Simulation summary

We ran r2SCAN+rVV10 on the tungsten interstitial in BiSbTe3 (space group P2/m) (ordered phase of the alloy) and found that its Bader charge of the W atom (defect charge +3) is 0.85 e, its Bader charge of the W atom (defect charge +2) is 0.79 e and its Bader charge of the W atom (defect charge 0) is 0.52 e.